Calculated properties

According to RPBE//rev-vdW-DF2, the Ti(C6H6)2* fragmentation step giving Ti(C6H6)* + C6H6* on a TiN(100) slab with an N/Ti mixed termination (remark: this method puts whole depositions too far uphill) has an energy change of the surface reaction, each species adsorbed on its own of 0.34 eV. According to optB88-vdW//rev-vdW-DF2, RhCl(CO)2 adsorbed on Si-terminated MnP-type RhSi(011) (axes b < a < c) precovered with 3.8 N(CH3)2 per nm² (slab area 1.58 × 10⁻¹⁴ cm² per cell) (remark: the same calculation in rev-vdW-DF2 missed its lab check on clean surfaces; it may split as it lands) has an adsorption energy relative to that on the clean surface (positive = destabilized) of 0.11 eV. According to r²SCAN+rVV10, the band of the O-H stretch of weakly hydrogen-bonded OH bonded to Ga and Si (one mode per cell) at the reacting site before the step Ga-O-H* + HfCl4 → Ga-O-HfCl3* + HCl (earlier: GaMe3 binds at O-H and loses Me as CH4, then H2O replaces the grafted group's Me with OH, releasing CH4 (twice)) on alpha-cristobalite SiO2 (101) surface carrying 4.9 × 10¹⁴ single silanols/cm² (computational cell 1.6 nm² in area) (remark: not checked against measurements) has a per-cell infrared absorption intensity for light polarized normal to the surface of 0.8 km/mol. At the r2SCAN level, substitutional titanium on the yttrium site in cubic Y2O3 in Ia-3 (Y site type: 6 × O at mean 2.28 Å, spin polarization 1 μB at q = +2 and 0 μB at q = +1, metastable minimum used for q = +1) (remark: one charge would lose its carrier to a band; from an extrapolated curve; such values missed their lab check) shows an E_rel (q = +2, from the q = +1 geometry) of 0.86 eV and a Huang–Rhys S of the final charge state +2 after a vertical transition at the geometry of charge state +1 of 29. At the HSE06 on r²SCAN geometries level, an O atom (bonded to 2 In and 1 Ga at 1.81 to 2.12 Å) in a-InGaZnO (In:Ga:Zn = 1:1:2) (quenched, defect-free, sample ID 8) (remark: such values missed their lab check; a learned potential made the glass) shows a ¹⁷O C_Q of 5.26 MHz. At the r²SCAN+rVV10 level, CH4 adsorbate on a fluorinated wz-ZnO(0001) slab with 5.6 bridging F per nm² (adsorbed without dissociation, 0.92/nm²) (remark: the slab has an unscreened polarization field) shows a d_min(C_ads···Zn_surf), nonbonded of 3.05 Å and a largest C-H bond length change, adsorbed minus free molecule of 0.005 Å. At the LDA on r²SCAN+rVV10 geometries level, a zero-bias junction of FE HfO2(001) (Pca2_1) with Ti-terminated TiN(111) on both sides (8 cation planes thick, rock-salt TiN strained to fit the film, abrupt single-domain model, polarization counted from cubic fluorite, with 1/2 F added for each outermost cation at its top interface) (remark: not checked against measurements; such voltages were far off in lab checks, mostly with the wrong sign) shows a (φn^top − φn^bottom)/e at zero displacement field of -0.09 V. According to G0W0@ωB97X-D3(BJ)//ωB97X-D3(BJ), gaseous SiHMe(OEt) (name: ethoxohydrido(methyl)silicon) (remark: not checked against measurements) has an IE of occupied level 13, numbered from the top with degenerate levels merged of 15.3 eV, an IE of occupied level 14, numbered from the top with degenerate levels merged of 16.3 eV, an IE of occupied level 15, numbered from the top with degenerate levels merged of 17.7 eV, an IE of occupied level 16, numbered from the top with degenerate levels merged of 20.6 eV, an IE of occupied level 17, numbered from the top with degenerate levels merged of 22.6 eV and an IE of occupied level 18, numbered from the top with degenerate levels merged of 24.3 eV. According to HSE06, substitutional tellurium on the oxygen site in bixbyite In2O3 (net magnetization 0 μB (q = +2), 1 μB (q = +1)) (remark: one charge is never the lowest (negative U); the host also self-traps holes; such values missed their lab check) has a luminescence band width at 0 K for capture of a hole by the defect with charge +1 of 0.45 eV. According to DD-PBE0 on HSE06 geometries, a complex of substitutional silicon on the gallium site and a missing phosphorus atom in zinc-blende GaP in F-43m (charge -1, spin 1/2, about C1 symmetry, nucleus: Si with 3 P at 2.32 to 2.36 Å, part of the defect, 3.49 Å from the atom with the most spin) (remark: a lower, rearranged state exists; the isotropic part lacks core polarization) has a ²⁹Si isotropic hf coupling (Axx + Ayy + Azz)/3 of -106 MHz and a silicon-29 dipolar hyperfine coupling constant (A∥ − A_iso)/2 of -4.20 MHz. At the one-shot HSE06 on r²SCAN+rVV10 orbitals and geometries level, a free-standing (110) film of 6 cation layers cut from rutile (P42/mnm) TiO2 (2×1 cell, bare, doped with 2 In for Ti and 1 O vacancy per 38 Å² cell, dopants in the outermost cation layer) (remark: the same calculation in r2SCAN+rVV10 missed its lab check) shows an In segregation energy from the middle of the slab, negative values favourable of -0.346 eV per In. According to r²SCAN+rVV10//rev-vdW-DF2, CH on Si-terminated tetragonal WSi2(112) in the presence of preadsorbed nitrogen (12.1 × 10¹⁴ atoms/cm²) (slab area 1.24 × 10⁻¹⁴ cm² per cell) (remark: the same calculation in rev-vdW-DF2 missed its lab check on clean surfaces; the surface itself rearranges; the layer rearranges into a higher form than its reference, and a lower one may exist; the layer has a lower arrangement that the search missed; may include a further rebuilding of the surface) has an E_form using CH4 gas and H2 gas as references of 0.92 eV and an adsorption energy relative to that on the clean surface (positive = destabilized) of 0.11 eV. According to r2SCAN, an O vacancy near the interface of SiO2 deposited on the polar faces of Al0.25Ga0.75N (5.9 Å into the amorphous SiO2 from interface 1, the metal face, (0001), of Al0.25Ga0.75N against SiO2, total charge +1, reaction: among the atoms of Si-H-Si, a step that breaks O-Si and Si-H and forms Ga-O and O-H) (remark: one path at one site in one model; may include a change elsewhere in the stack; not checked against measurements) has a ΔE_rxn of 3.21 eV. At the r²SCAN+rVV10 level, Pd_3 cluster on bare TiSi2(001) with the C54 (Strukturbericht) structure (minimum-energy geometry found, adsorbate–surface reaction allowed) (remark: this method missed its lab check; may include a change of the surface itself; it reacts with the surface, and a lower structure may well be missing; this method wrongly makes the bulk metal magnetic; the thin slab distorts; the surface is metastable, as it has a lower form) shows a formation energy per atom with respect to bulk metal of -0.85 eV. At the r2SCAN level, an O atom (bonded to 2 Ga and 1 Zn; 2.81 Å from the defect) at interstitial H (charge +1; as a hydroxyl; nearest metals Ga at 2.3 Å, Ga at 2.4 Å, Ga at 2.7 Å, Ga at 3.0 Å and Ga at 3.0 Å) in a-InGaZnO (In:Ga:Zn = 1:4:1) (remark: such values missed their lab check; a learned potential made the glass) shows a ¹⁷O C_Q of 3.92 MHz and an EFG asymmetry parameter η of 0.55. According to r²SCAN+rVV10, S/W(100) (single adatom) (remark: this method missed its lab check on barriers; the slab's magnetism may be an artefact) has a hopping diffusion barrier E_hop along the lowest-barrier direction of 0.771 eV and a hopping diffusion barrier along the second easiest direction of 0.848 eV.